Calculated properties

formula, symmetry, theory, result
Hf6V2Ge, P-6m2, r2SCAN, density 11.50 g/cm3; decomposition energy (negative if stable) 69 meV atom⁻¹; cohesive energy (E_coh) 5.88 eV atom⁻¹; total DOS at the Fermi energy 0.51 per eV per atom
tetragonal AgCuAl2S4, I-4, r2SCAN, density 3.72 g/cm3; cohesive energy (E_coh) 4.15 eV atom⁻¹